Simulation summary

Formula	Symmetry	Functional	E$_f$ [eV per atom]
hexagonal Ag$_2$Rb$_2$SeTe	P-6m2	PET-MAD-S 1.6 (machine-learned potential)	-0.80
trigonal AsB$_3$GaN$_3$	P3m1	RPA@r2SCAN	-0.19